Computed values

Sc₃GeSe₂ (Immm, No. 71), uniaxial [100] strain of -1.5% | MACE-MPA-0 (machine-learned potential) | strain energy per atom 1.485 meV/atom | tension-positive uniaxial stress -1.545 GPa